compound, symmetry, case, method, theoretical Eg [eV]
CdHg2ZnTeS3, Amm2, +4.5% shear strain between [010] and [001], LDA, 0.00